First-principles data

cubic ZrSr16Ge15O48 (Fm-3m) | r²SCANh | mass per unit volume 6.28 g/cm3 | energy above the lowest-energy combination of other phases 73 meV per atom
orthorhombic Ti3Y2O9 (Pnma), scandium atom occupying a titanium lattice site (ScTi) | the study of a defect (r²SCAN, against HSE06's band edges) | defect formation energy at mid-gap under the most favorable growth conditions 0.92 eV
rhombohedral Sn18AlZr30Si5 (R-3m) | r²SCAN | calculated band gap 0.0 eV
tetragonal SnHgRb2Se4 (I-42m) | DD-RSH-CAM with spin-orbit coupling | calculated smallest vertical gap relative to the band gap Eg, both from DD-RSH-CAM 0.00 eV
cubic HgMg3Te4 (P-43m), neutral magnesium-site vacancy (VMg), μ_Mg at the Mg-rich limit | r²SCAN+rVV10 | defect formation energy 3.8 eV
orthorhombic VOCl (Pmmn) | HSE | calculated band gap 3.0 eV; vs observed: band gap 2.1 eV
Ag2CdSiSe4 (I-42m) | r²SCAN+rVV10 | E_f -0.4 eV atom⁻¹
monoclinic Ba5Nb2O11 (C2/c) | DD-RSH-CAM | calculated band gap energy Eg from DD-RSH-CAM 5.62 eV
orthorhombic Zn3HgTe4 (Pmn2_1), phosphorus atom occupying a tellurium lattice site (PTe) | a hydrogen-like model (on r²SCAN+rVV10's band mass) (remark: a hydrogen-like estimate) | acceptor level above the VBM 0.05 eV | depth of the defect's deepest level from the nearer band edge 0.05 eV
trigonal Bi2Pb2Te5 (P-3m1) | HSE06+D3 | E_f -0.3 eV atom⁻¹; vs observed: formation enthalpy -225 kJ/mol
orthorhombic Ga2Ta4N(041) surface (Pbam) | r²SCAN | workfunction 4.1 eV
orthorhombic Cu2SiO3 (Cmc2_1) | HSE | E_f -1.6 eV atom⁻¹
rhombohedral GaPtSr2 (R3m) | optB86b-vdW | magnetization M 0.0 μB per atom
hexagonal Ga2NiHf6 (P-62m) | r²SCAN+rVV10 | mass per unit volume 12.34 g/cm3 | energy above the lowest-energy combination of other phases -3 meV per atom | cohesive energy per atom 6.11 eV atom⁻¹ | N(EF) 0.87 per eV per atom
tetragonal InCoSc2 (P4/mmm) | r²SCAN | elongation of the crystal's equilibrium form 1 | Wulff shape flatness 1.105 | area fraction of the dominant facet family in the Wulff shape 41 % | area-weighted mean surface energy from the Wulff construction 1.42 J m⁻² | 5 nm particle formation energy -0.252 eV atom⁻¹ | particle sphericity from the Wulff construction 0.95
cubic GaSc7Ag8Cs16Br48 (Fm-3m) | HSEsol | average volume per atom 32 Å^3/atom